Calculated properties

At the PBEsol (partly with r2SCAN force constants) + T-matrix level, Ti on Si's site in 4H-SiC in P63mc (4H polytype, quasi-cubic (k) Si site, neutral) (remark: not checked against measurements; from a small supercell, whose images affect the defect strongly) shows a lowest resonant phonon-scattering frequency, sharp or broad, from the scattering phase shifts of 5.9 THz.

According to PBEsol (partly with r2SCAN force constants) + T-matrix, Cr on Ge's site in zinc-blende GeSi in F-43m (ordered model, neutral, 2 unpaired electrons) (remark: not checked against measurements; leaves out scattering by the defect's spin or reorientation; from a small supercell, whose images affect the defect strongly; the real, disordered material conducts heat much less well) has a lowest resonant phonon-scattering frequency, sharp or broad, from the scattering phase shifts of 2.6 THz.

According to r2SCAN + T-matrix, C on Be's site in wurtzite BeO in P63mc (charge -4, C relaxed off the site, like an interstitial beside a vacancy) (remark: not checked against measurements; the defect's scattering is probably a little low; a charged defect's resonance can depend on the cell's size) has a lowest resonant phonon-scattering frequency, sharp or broad, from the scattering phase shifts of 5.8 THz.